Relaxed structures from a DFT study of interstitial Ge at the 30° Shockley partial in Si (Fd-3m)

They can include metastable forms and reference structures, such as a clean host or a free molecule. Learned potentials proposed many of the starting structures, and made any amorphous part.

The defect in the perfect supercell (GeSi576), relaxed in r2SCAN:
577
Lattice="20.0042 -18.8602 0 20.0042 18.8602 0 0 0 15.3993" pbc="T T T"
Si 20.01 -16.498 0.002
Si 22.232 -15.714 0.001
Si 15.562 -13.356 0.001
Si 22.227 -13.358 0
Si 17.784 -12.571 0
Si 24.448 -12.576 0
Si 11.117 -10.215 0.001
Si 17.782 -10.214 -0.001
Si 24.44 -10.22 0.002
Si 13.338 -9.428 0
Si 26.663 -9.442 0.012
Si 13.337 -7.071 0
Si 8.896 -6.284 0.001
Si 15.558 -6.285 -0.001
Si 8.896 -3.926 0.001
Si 15.561 -3.927 0
Si 35.592 -3.918 0.011
Si 4.454 -3.14 0.003
Si 11.118 -3.14 0.001
Si 31.137 -3.128 0.013
Si 4.452 -0.783 0.002
Si 11.118 -0.782 0.001
Si 17.785 -0.784 0
Si 31.125 -0.773 0.004
Si 37.8 -0.776 0.004
Si 0.012 0.007 0.003
Si 6.675 0.003 0.002
Si 13.341 0.003 0.001
Si 20.007 0.002 -0.001
Si 26.674 0.001 -0.001
Si 33.351 0.005 0.004
Si 6.673 2.36 0.001
Si 13.341 2.361 0.003
Si 20.009 2.36 0.001
Si 26.676 2.359 0
Si 33.346 2.362 0.002
Si 8.896 3.149 0.003
Si 15.565 3.145 0.003
Si 22.231 3.146 0
Si 28.898 3.145 0.001
Si 35.569 3.147 0.002
Si 15.567 5.502 0.007
Si 22.233 5.503 0.003
Si 28.899 5.502 0.001
Si 11.131 6.273 0.02
Si 17.79 6.289 0.005
Si 24.455 6.289 0.002
Si 31.121 6.288 0.001
Si 17.796 8.646 0.008
Si 24.457 8.646 0.003
Si 11.154 8.652 0.036
Si 13.381 9.447 0.019
Si 20.017 9.433 0.005
Si 26.679 9.432 0.002
Si 20.023 11.79 0.007
Si 26.68 11.79 0.002
Si 15.681 12.589 0.049
Si 22.243 12.577 0.004
Si 22.237 14.934 0.004
Si 17.803 15.729 0.006
Si 28.815 -6.238 0.119
Si 13.493 11.806 0.061
Si 18.897 -15.714 1.927
Si 18.894 -13.357 1.926
Si 25.564 -13.358 1.924
Si 14.45 -12.572 1.926
Si 21.116 -12.572 1.925
Si 14.449 -10.215 1.925
Si 21.111 -10.215 1.924
Si 27.781 -10.224 1.934
Si 10.006 -9.428 1.926
Si 16.67 -9.428 1.923
Si 23.332 -9.428 1.925
Si 10.005 -7.071 1.925
Si 16.668 -7.071 1.923
Si 23.315 -7.072 1.926
Si 30.056 -7.086 1.938
Si 12.226 -6.284 1.924
Si 18.889 -6.285 1.921
Si 25.532 -6.287 1.922
Si 32.28 -6.283 1.933
Si 5.565 -3.926 1.928
Si 12.228 -3.926 1.925
Si 18.893 -3.927 1.923
Si 25.558 -3.932 1.919
Si 32.248 -3.928 1.936
Si 27.785 -3.153 1.924
Si 7.786 -3.14 1.927
Si 14.45 -3.14 1.924
Si 21.115 -3.141 1.921
Si 34.469 -3.138 1.931
Si 1.122 -0.781 1.928
Si 7.786 -0.783 1.927
Si 14.451 -0.783 1.926
Si 21.118 -0.784 1.923
Si 27.788 -0.791 1.921
Si 34.462 -0.781 1.929
Si 3.343 0.004 1.927
Si 10.008 0.003 1.927
Si 16.673 0.003 1.925
Si 23.341 0.002 1.922
Si 30.009 0.003 1.928
Si 36.684 0.005 1.928
Si 3.34 2.361 1.926
Si 10.008 2.36 1.927
Si 16.675 2.36 1.928
Si 23.342 2.359 1.924
Si 30.009 2.36 1.927
Si 36.68 2.361 1.927
Si 5.562 3.146 1.926
Si 12.234 3.136 1.935
Si 18.898 3.146 1.926
Si 25.565 3.145 1.925
Si 32.233 3.145 1.927
Si 12.239 5.488 1.942
Si 18.9 5.503 1.929
Si 25.566 5.502 1.926
Si 32.232 5.502 1.926
Si 7.785 6.282 1.924
Si 14.459 6.283 1.935
Si 21.122 6.29 1.928
Si 27.788 6.288 1.926
Si 14.473 8.639 1.94
Si 21.126 8.647 1.93
Si 27.789 8.646 1.926
Si 10 9.417 1.943
Si 16.694 9.432 1.939
Si 23.348 9.433 1.928
Si 23.351 11.79 1.93
Si 25.572 12.577 1.928
Si 18.91 14.936 1.933
Si 21.13 15.723 1.93
Si 16.741 11.788 1.969
Si 18.946 12.578 1.951
Si 22.23 -13.356 3.849
Si 24.453 -12.57 3.849
Si 17.779 -10.215 3.849
Si 24.449 -10.212 3.847
Si 13.337 -9.428 3.849
Si 20 -9.428 3.848
Si 13.334 -7.071 3.848
Si 19.991 -7.071 3.849
Si 26.675 -7.067 3.833
Si 15.553 -6.284 3.845
Si 22.211 -6.285 3.847
Si 15.559 -3.927 3.849
Si 22.227 -3.927 3.845
Si 17.781 -3.14 3.846
Si 24.451 -3.139 3.843
Si 17.784 -0.783 3.849
Si 24.451 -0.783 3.847
Si 20.006 0.003 3.847
Si 26.675 -0.002 3.847
Si 26.677 2.357 3.848
Si 22.231 3.147 3.849
Si 20.01 -16.499 3.851
Si 22.232 -15.713 3.851
Si 15.56 -13.358 3.851
Si 17.782 -12.572 3.85
Si 11.116 -10.215 3.85
Si 26.671 -9.424 3.85
Si 8.898 -6.284 3.851
Si 28.905 -6.288 3.862
Si 8.897 -3.927 3.852
Si 28.902 -3.933 3.851
Si 35.576 -3.927 3.857
Si 4.456 -3.139 3.853
Si 11.118 -3.141 3.851
Si 31.123 -3.144 3.853
Si 4.454 -0.782 3.852
Si 11.119 -0.784 3.852
Si 31.123 -0.786 3.851
Si 37.794 -0.783 3.853
Si 0.008 0.004 3.853
Si 6.676 0.004 3.852
Si 13.343 -0.002 3.854
Si 33.346 0.001 3.853
Si 6.674 2.361 3.851
Si 13.345 2.353 3.858
Si 20.008 2.36 3.85
Si 33.344 2.359 3.852
Si 8.897 3.145 3.853
Si 15.566 3.142 3.855
Si 28.898 3.145 3.851
Si 35.566 3.145 3.852
Si 8.896 5.502 3.852
Si 15.569 5.499 3.859
Si 22.233 5.504 3.852
Si 28.898 5.503 3.851
Si 11.121 6.283 3.858
Si 17.792 6.286 3.857
Si 24.455 6.289 3.851
Si 31.121 6.288 3.851
Si 11.121 8.64 3.862
Si 17.799 8.643 3.862
Si 24.458 8.646 3.853
Si 13.346 9.432 3.856
Si 20.021 9.432 3.858
Si 26.68 9.433 3.852
Si 13.358 11.791 3.868
Si 20.041 11.789 3.871
Si 26.682 11.79 3.852
Si 15.583 12.576 3.865
Si 22.255 12.577 3.862
Si 22.24 14.935 3.855
Si 17.794 15.72 3.856
Si 18.896 -15.715 5.776
Si 18.895 -13.358 5.774
Si 25.564 -13.356 5.774
Si 14.448 -12.573 5.775
Si 21.117 -12.571 5.774
Si 14.446 -10.215 5.774
Si 21.113 -10.214 5.771
Si 27.785 -10.212 5.773
Si 10.007 -9.428 5.776
Si 16.666 -9.429 5.772
Si 23.334 -9.427 5.77
Si 10.007 -7.071 5.776
Si 16.656 -7.071 5.77
Si 23.332 -7.07 5.765
Si 30.01 -7.072 5.786
Si 12.227 -6.285 5.774
Si 18.871 -6.284 5.765
Si 25.559 -6.286 5.753
Si 32.235 -6.285 5.782
Si 5.567 -3.926 5.778
Si 12.228 -3.928 5.775
Si 18.89 -3.926 5.771
Si 25.562 -3.928 5.766
Si 32.236 -3.928 5.779
Si 7.788 -3.14 5.777
Si 14.45 -3.142 5.776
Si 21.113 -3.138 5.767
Si 27.785 -3.141 5.77
Si 34.459 -3.142 5.78
Si 1.119 -0.783 5.777
Si 7.787 -0.782 5.777
Si 14.453 -0.786 5.779
Si 21.116 -0.782 5.771
Si 27.786 -0.784 5.773
Si 34.458 -0.785 5.778
Si 3.342 0.004 5.777
Si 10.009 0.003 5.777
Si 16.674 0.001 5.776
Si 23.337 0.007 5.769
Si 30.01 0 5.775
Si 36.681 0.002 5.777
Si 3.339 2.361 5.776
Si 10.008 2.36 5.778
Si 16.677 2.357 5.779
Si 23.341 2.363 5.773
Si 30.01 2.358 5.775
Si 36.678 2.359 5.776
Si 5.562 3.147 5.776
Si 12.231 3.144 5.78
Si 18.899 3.144 5.777
Si 25.564 3.146 5.772
Si 32.232 3.144 5.776
Si 12.232 5.501 5.783
Si 18.902 5.501 5.781
Si 25.566 5.503 5.775
Si 32.231 5.501 5.776
Si 7.783 6.29 5.775
Si 14.455 6.288 5.781
Si 21.124 6.288 5.779
Si 27.788 6.289 5.776
Si 14.456 8.646 5.781
Si 21.129 8.645 5.781
Si 27.79 8.646 5.776
Si 10.004 9.433 5.78
Si 16.681 9.432 5.782
Si 23.351 9.432 5.779
Si 16.688 11.79 5.788
Si 23.361 11.79 5.784
Si 18.911 12.576 5.784
Si 25.578 12.577 5.78
Si 18.905 14.934 5.78
Si 21.126 15.72 5.779
Si 20.009 -16.5 7.7
Si 22.231 -15.714 7.7
Si 15.559 -13.359 7.7
Si 22.228 -13.357 7.699
Si 17.781 -12.573 7.699
Si 24.451 -12.571 7.698
Si 11.117 -10.215 7.701
Si 17.776 -10.216 7.696
Si 24.446 -10.213 7.694
Si 13.338 -9.428 7.7
Si 19.996 -9.429 7.693
Si 26.668 -9.426 7.693
Si 13.335 -7.071 7.7
Si 19.978 -7.071 7.683
Si 26.66 -7.069 7.68
Si 8.9 -6.284 7.702
Si 15.555 -6.285 7.699
Si 22.19 -6.282 7.671
Si 28.889 -6.285 7.7
Si 8.898 -3.926 7.702
Si 15.56 -3.928 7.7
Si 22.221 -3.925 7.691
Si 28.896 -3.928 7.697
Si 35.572 -3.927 7.705
Si 4.455 -3.14 7.702
Si 11.119 -3.141 7.701
Si 17.782 -3.141 7.697
Si 24.443 -3.133 7.685
Si 31.12 -3.142 7.702
Si 4.453 -0.782 7.701
Si 11.12 -0.784 7.701
Si 17.785 -0.784 7.7
Si 24.448 -0.777 7.691
Si 31.121 -0.785 7.7
Si 37.793 -0.784 7.702
Si 0.007 0.003 7.702
Si 6.675 0.004 7.701
Si 13.341 0.003 7.703
Si 20.007 0.002 7.698
Si 26.671 0.007 7.693
Si 33.344 0 7.702
Si 6.673 2.361 7.701
Si 13.341 2.361 7.706
Si 20.009 2.359 7.702
Si 26.674 2.363 7.697
Si 33.343 2.358 7.701
Si 8.896 3.147 7.702
Si 15.565 3.144 7.703
Si 22.232 3.146 7.7
Si 28.898 3.147 7.699
Si 35.566 3.144 7.701
Si 8.894 5.505 7.701
Si 15.566 5.501 7.704
Si 22.234 5.503 7.703
Si 28.899 5.503 7.7
Si 11.118 6.288 7.707
Si 17.789 6.288 7.705
Si 24.456 6.288 7.701
Si 31.121 6.288 7.701
Si 11.12 8.646 7.701
Si 17.793 8.645 7.705
Si 24.46 8.645 7.703
Si 13.343 9.433 7.705
Si 20.016 9.432 7.704
Si 26.681 9.432 7.702
Si 13.347 11.79 7.702
Si 20.024 11.79 7.704
Si 26.685 11.79 7.704
Si 15.572 12.576 7.71
Si 22.244 12.577 7.703
Si 22.238 14.934 7.703
Si 17.791 15.719 7.704
Si 18.895 -15.716 9.625
Si 18.892 -13.359 9.623
Si 25.562 -13.357 9.624
Si 14.45 -12.572 9.625
Si 21.113 -12.573 9.622
Si 14.448 -10.215 9.624
Si 21.105 -10.217 9.618
Si 27.773 -10.215 9.62
Si 10.007 -9.428 9.626
Si 16.67 -9.429 9.623
Si 23.323 -9.428 9.612
Si 29.998 -9.429 9.617
Si 10.008 -7.071 9.627
Si 16.665 -7.072 9.622
Si 23.278 -7.072 9.589
Si 30.017 -7.076 9.61
Si 12.228 -6.284 9.626
Si 18.885 -6.285 9.618
Si 25.475 -6.273 9.552
Si 32.236 -6.282 9.622
Si 5.565 -3.926 9.627
Si 12.229 -3.927 9.626
Si 18.892 -3.928 9.621
Si 25.546 -3.92 9.607
Si 32.236 -3.926 9.626
Si 7.787 -3.14 9.626
Si 14.451 -3.141 9.625
Si 21.113 -3.14 9.619
Si 27.774 -3.135 9.614
Si 34.46 -3.141 9.629
Si 1.119 -0.782 9.626
Si 7.786 -0.783 9.626
Si 14.452 -0.784 9.626
Si 21.117 -0.783 9.622
Si 27.78 -0.779 9.617
Si 34.458 -0.784 9.627
Si 3.341 0.003 9.626
Si 10.008 0.003 9.626
Si 16.674 0.002 9.626
Si 23.34 0.004 9.62
Si 30.006 0.005 9.621
Si 36.68 0.002 9.627
Si 3.338 2.361 9.625
Si 10.007 2.36 9.626
Si 16.676 2.36 9.628
Si 23.342 2.36 9.624
Si 30.008 2.361 9.624
Si 36.678 2.359 9.626
Si 5.561 3.146 9.625
Si 12.229 3.148 9.631
Si 18.898 3.145 9.627
Si 25.564 3.147 9.624
Si 32.232 3.144 9.626
Si 12.228 5.508 9.635
Si 18.9 5.503 9.629
Si 25.566 5.503 9.626
Si 32.232 5.502 9.626
Si 7.78 6.289 9.626
Si 14.455 6.285 9.63
Si 21.123 6.289 9.628
Si 27.789 6.288 9.626
Si 14.462 8.641 9.624
Si 21.126 8.646 9.628
Si 27.79 8.646 9.627
Si 16.684 9.432 9.63
Si 23.348 9.432 9.627
Si 16.698 11.79 9.627
Si 23.353 11.79 9.628
Si 18.916 12.577 9.626
Si 25.573 12.577 9.627
Si 18.904 14.934 9.628
Si 21.126 15.721 9.628
Si 28.802 -6.236 11.426
Si 20.008 -16.501 11.55
Si 22.23 -15.716 11.55
Si 15.561 -13.357 11.55
Si 22.225 -13.358 11.547
Si 17.783 -12.572 11.549
Si 24.447 -12.573 11.547
Si 17.781 -10.215 11.548
Si 24.436 -10.215 11.536
Si 13.339 -9.428 11.55
Si 20.002 -9.428 11.546
Si 26.648 -9.409 11.524
Si 19.992 -7.071 11.543
Si 26.587 -7.043 11.451
Si 15.558 -6.285 11.549
Si 22.21 -6.284 11.536
Si 15.561 -3.927 11.549
Si 22.223 -3.927 11.543
Si 28.892 -3.899 11.542
Si 17.783 -3.141 11.548
Si 24.445 -3.139 11.539
Si 31.121 -3.132 11.544
Si 17.785 -0.784 11.55
Si 24.45 -0.782 11.545
Si 31.121 -0.776 11.546
Si 20.007 0.002 11.548
Si 26.672 0.005 11.544
Si 26.675 2.361 11.548
Si 22.231 3.146 11.55
Si 11.136 8.657 11.524
Si 13.386 11.771 11.504
Si 11.117 -10.215 11.551
Si 13.338 -7.071 11.55
Si 8.897 -6.284 11.551
Si 8.897 -3.926 11.551
Si 35.574 -3.926 11.554
Si 4.455 -3.14 11.551
Si 11.118 -3.14 11.551
Si 4.453 -0.782 11.551
Si 11.119 -0.782 11.551
Si 37.794 -0.783 11.552
Si 0.008 0.002 11.551
Si 6.675 0.004 11.551
Si 13.341 0.002 11.551
Si 33.348 0.003 11.553
Si 6.673 2.361 11.55
Si 13.342 2.359 11.553
Si 20.009 2.36 11.551
Si 33.345 2.36 11.551
Si 8.897 3.147 11.55
Si 15.564 3.146 11.553
Si 28.898 3.145 11.55
Si 35.568 3.146 11.551
Si 8.888 5.503 11.553
Si 15.566 5.504 11.556
Si 22.233 5.503 11.552
Si 28.899 5.502 11.551
Si 11.113 6.292 11.565
Si 17.79 6.289 11.554
Si 24.456 6.289 11.552
Si 31.121 6.288 11.551
Si 17.795 8.646 11.554
Si 24.458 8.646 11.552
Si 13.363 9.425 11.554
Si 20.017 9.433 11.553
Si 26.679 9.432 11.552
Si 20.025 11.79 11.552
Si 26.681 11.79 11.552
Si 15.594 12.576 11.552
Si 22.244 12.577 11.552
Si 22.238 14.934 11.552
Si 17.793 15.72 11.554
Si 28.698 -7.476 13.387
Si 25.541 -6.283 13.433
Si 18.9 -15.71 13.475
Si 18.896 -13.354 13.474
Si 25.547 -13.374 13.473
Si 14.45 -12.572 13.475
Si 21.118 -12.57 13.473
Si 14.449 -10.215 13.475
Si 21.116 -10.213 13.471
Si 27.733 -10.219 13.461
Si 10.007 -9.428 13.476
Si 16.671 -9.429 13.473
Si 23.338 -9.426 13.469
Si 10.007 -7.071 13.476
Si 16.667 -7.071 13.473
Si 23.321 -7.067 13.461
Si 12.228 -6.284 13.475
Si 18.888 -6.285 13.471
Ge 32.405 -6.226 13.486
Si 5.565 -3.926 13.477
Si 12.229 -3.927 13.475
Si 18.893 -3.927 13.472
Si 25.549 -3.928 13.465
Si 32.247 -3.856 13.478
Si 7.786 -3.139 13.476
Si 14.451 -3.141 13.474
Si 21.115 -3.141 13.47
Si 27.771 -3.134 13.463
Si 34.48 -3.125 13.483
Si 1.117 -0.785 13.476
Si 7.786 -0.782 13.476
Si 14.452 -0.783 13.476
Si 21.118 -0.784 13.473
Si 27.785 -0.778 13.47
Si 34.471 -0.771 13.479
Si 3.338 -0.002 13.476
Si 10.008 0.005 13.476
Si 16.674 0.002 13.475
Si 23.34 0.002 13.472
Si 30.01 0.002 13.474
Si 36.691 0.012 13.477
Si 3.333 2.353 13.475
Si 10.007 2.363 13.477
Si 16.676 2.36 13.477
Si 23.342 2.359 13.474
Si 30.01 2.359 13.475
Si 36.683 2.367 13.476
Si 5.552 3.135 13.475
Si 12.231 3.147 13.476
Si 18.898 3.146 13.476
Si 25.565 3.145 13.475
Si 32.233 3.145 13.476
Si 12.232 5.503 13.486
Si 18.9 5.503 13.479
Si 25.566 5.502 13.476
Si 32.232 5.502 13.476
Si 7.76 6.268 13.474
Si 14.455 6.289 13.482
Si 21.123 6.289 13.477
Si 27.788 6.288 13.476
Si 14.468 8.645 13.488
Si 21.126 8.647 13.478
Si 27.789 8.646 13.476
Si 9.992 9.281 13.482
Si 16.689 9.434 13.481
Si 23.348 9.433 13.477
Si 16.703 11.79 13.483
Si 23.351 11.79 13.478
Si 18.919 12.577 13.477
Si 25.571 12.577 13.477
Si 18.905 14.934 13.478
Si 21.126 15.719 13.477
Si 30.756 -7.496 14.606
Si 20.004 -9.428 15.396
Si 19.999 -7.071 15.395
Si 26.626 -7.085 15.371
Si 22.22 -6.285 15.394
Si 22.225 -3.928 15.395
Si 28.909 -3.894 15.379
Si 17.783 -3.141 15.398
Si 24.448 -3.142 15.395
Si 24.451 -0.785 15.396
Si 8.898 5.505 15.397
